compound; case; theory; remark; E(adsorbed products) − E(separated reactants) [eV]; E(separated products) − E(separated reactants) [eV]; net reaction energy with reactants and products at infinite separation and the surface annealed [eV]; energy cost of desorbing the volatile by-product [eV]
amorphous Si3N4 with 4.3 NH2 and 4.3 NH per nm², carrying the product of RuCpEt(CO)2 → RuC9H10O2* (with new covalent bonds); reaction Ru(C5H5)Et(CO)2* + H2 → RuH(C5H5)(CO)2* + C2H6, surface cell area 1.16 nm²; optB88-vdW//r2SCAN+rVV10; "not checked against measurements; its edge-sharing tetrahedra may be unusually reactive; one patch of a glass that a learned potential made; the reference surface relaxed to a lower form; the slab has a lower form"; 1.25; 1.80; -0.65; 0.55